Compound	Symmetry	Case	Functional	Result
hexagonal CeCo3B2	P6/mmm, No. 191	(10-11) face, top layer a half-occupied layer of Co, then B	DFT (r2SCAN)	moment within spheres of topmost atoms (Co) 0.81 μB
L12 FeNi3	-	(111) face, top layer FeNi3, then FeNi3	DFT (r2SCAN)	moment within spheres of topmost atoms (Fe) 3.23 μB; moment within spheres of topmost atoms (Ni) 0.83 μB
cubic MnSc2O4	Fd-3m, No. 227	(100) face, top layer a half-occupied layer of Mn, then 2 O	r2SCAN+U	moment within spheres of topmost atoms (Mn) 3.70 μB
La5Ir2O12	C2/m	(11-2) surface, ending in O over IrO4	DFT (r2SCAN)	moment within spheres of topmost atoms (Ir) 0.70 μB
Sc2Sb	P4/nmm	(110) surface, ending in half a plane of Sc over ScSb	DFT (r2SCAN)	moment within spheres of topmost atoms (Sc) 0.65 μB
tetragonal Mn3Pt	P-4m2, No. 115	(111) face, top layer Mn3Pt, then Mn3Pt	DFT (r2SCAN)	moment within spheres of topmost atoms (Mn) 4.08 μB
VS	P63/mmc	(10-12) surface, ending in S over 2 V	DFT (r2SCAN)	moment within spheres of topmost atoms (V) 2.20 μB
monoclinic Sc3Zr2Co2	C2/m, No. 12	(20-1) face, top layer Zr, then Sc	DFT (r2SCAN)	moment within spheres of topmost atoms (Co) 0.11 μB
tetragonal KNaEuNbO5	P4/nmm, No. 129	(101) face, top layer a half-occupied layer of Na, then 2 O	DFT (r2SCAN)	moment within spheres of topmost atoms (Eu) 5.99 μB
orthorhombic FeIr2	Cmcm, No. 63	(001) face, top layer FeIr2, then FeIr2	DFT (r2SCAN)	moment within spheres of topmost atoms (Fe) 3.27 μB
La3IrO7	Cmcm	(101) surface, ending in half a plane of O over O and O	DFT (r2SCAN)	moment within spheres of topmost atoms (Ir) 1.07 μB
TiTa2O6	P42/mnm	(100) surface, ending in 3 O over TiTa2	DFT (r2SCAN)	moment within spheres of topmost atoms (Ti) 0.57 μB
Co2Ga3	P-3m1	(01-11) surface, ending in Ga over Co	DFT (r2SCAN)	moment within spheres of topmost atoms (Co) 1.56 μB
orthorhombic Ti3Sn	-	(110) face, top layer Ti, then Sn	DFT (r2SCAN)	moment within spheres of topmost atoms (Ti) 0.99 μB
L10 MnGa	P4/mmm	(100) surface, ending in half a plane of Mn over Ga	DFT (r2SCAN)	moment within spheres of topmost atoms (Mn) 3.92 μB
ilmenite-type NiMnO3	-	(01-12) face, top layer O, then O and Ni	r2SCAN+U	moment within spheres of topmost atoms (Ni) 1.62 μB; moment within spheres of topmost atoms (Mn) 2.51 μB
orthorhombic Ca2IrO4	Cmmm, No. 65	(010) face, top layer a half-occupied layer of IrO2, then O	DFT (r2SCAN)	moment within spheres of topmost atoms (Ir) 0.35 μB
monoclinic C8H12Cu2O8P2	P2_1/c, No. 14	(001) face, top layer H (out of H2P), then H (out of HO), HO, a half-occupied layer of C, O (out of HO), HP (out of H2P) and CH	r2SCAN+rVV10	moment within spheres of topmost atoms (Cu) 0.67 μB
orthorhombic Li2CuO2	Immm, No. 71	(101) face, top layer a half-occupied layer of Cu, then Li	DFT (r2SCAN)	moment within spheres of topmost atoms (Cu) 0.21 μB
perovskite MnVO3	-	(100) face, top layer 2 O, then MnO	DFT (r2SCAN)	moment within spheres of topmost atoms (Mn) 3.95 μB; moment within spheres of topmost atoms (V) 0.69 μB
cubic Fe3NiN	Pm-3m, No. 221	(111) face, top layer a half-occupied layer of N, then Fe3Ni	DFT (r2SCAN)	moment within spheres of topmost atoms (Fe) 2.73 μB; moment within spheres of topmost atoms (Ni) 0.90 μB
CoMoF6	R-3	(01-12) surface, ending in half a plane of F over 2 F and CoMo	r2SCAN+U	moment within spheres of topmost atoms (Co) 2.59 μB; moment within spheres of topmost atoms (Mo) 1.00 μB
CaFeO3	Pnma	(001) surface, ending in 2 O over O	DFT (r2SCAN)	moment within spheres of topmost atoms (Fe) 2.86 μB
TaMn2 Laves phase	-	(10-10) face, top layer Mn, then 2 Ta	DFT (r2SCAN)	moment within spheres of topmost atoms (Mn) 3.92 μB